DFT results

r2SCAN meta-GGA run on trititanium pentaoxide (Ti₃O₅) in C2/m finished: calculated density = 4.28 g/cm³, ΔE vs. competing phases = 4 meV/atom, DOS at the Fermi level = 0.25 per eV per atom [measured: density = 4.21 g/cm³ (298 K)]
r2SCAN meta-GGA run on ScZr₃N in Pm3̄m finished: calculated density = 5.80 g/cm³, ΔE vs. competing phases = 105 meV/atom, cohesion energy = 5.95 eV atom⁻¹, DOS at the Fermi level = 0.89 per eV per atom
r2SCAN meta-GGA run on Ni3(BO3)2 in Pnnm finished: calculated density = 4.91 g/cm³, ΔE vs. competing phases = -9 meV/atom, cohesion energy = 5.76 eV atom⁻¹
r2SCAN meta-GGA run on SiTeS in C2/m finished: calculated density = 3.17 g/cm³, ΔE vs. competing phases = 30 meV/atom, cohesion energy = 3.70 eV atom⁻¹
r2SCAN meta-GGA run on BZT (barium zinc tantalum oxide) finished: calculated density = 7.91 g/cm³, ΔE vs. competing phases = -46 meV/atom, cohesion energy = 6.35 eV atom⁻¹ [measured: density = 7.944 g/cm³ (hexagonal perovskite, ceramic, X-ray density)]
r2SCAN meta-GGA run on TaBe in Cmcm finished: calculated density = 12.09 g/cm³, ΔE vs. competing phases = 13 meV/atom, cohesion energy = 6.09 eV atom⁻¹, DOS at the Fermi level = 0.60 per eV per atom
r2SCAN meta-GGA run on K₂PdTe₂ in Immm finished: calculated density = 4.45 g/cm³, ΔE vs. competing phases = -32 meV/atom, cohesion energy = 3.02 eV atom⁻¹
r2SCAN meta-GGA run on wurtzite-derived beryllium silicon nitride finished: calculated density = 3.24 g/cm³, ΔE vs. competing phases = -143 meV/atom, cohesion energy = 5.91 eV atom⁻¹ [measured: density = 3.24 g/cm³ (298 K, X-ray)]